## InGaZnO4 (amorphous, bare surface), surface Zn atom (bonded to 3 O, and to F of the adsorbate; 1.6 Å below the adsorbate-free surface's top heavy atom) beside reacted NF3 (split into NO (with O from the slab, on O), F (on In and Zn) and 2 × F (on Ga)), coverage 0.86 per nm²
r²SCAN ΔSCF on r²SCAN+rVV10 geometries results
remark: its lab check passed, but had no case like this; one small patch, and a learned potential made the glass; its calibration, in a metal, may not carry over; other products may be lower
Zn 2p3/2 core-level binding energy (CLBE, from the surface's pre-adsorption vacuum level, aligned to one measured peak): 1028.11 eV

## α-cristobalite SiO2(101) with 4.9 single silanols per nm², etch step (*O)3Si(OH) + H2O(g) → (*O)2Si(OH)2 + *OH (H2O breaking the Si-O back bond), 1.63 nm² cell
RPBE//r²SCAN+rVV10 results
remark: r2SCAN+rVV10 missed its lab check on barriers
activation barrier relative to the adsorbed state: 1.83 eV
energy of the TS referenced to the separated reactants: 1.44 eV
reverse activation barrier, Ea,rev: 0.36 eV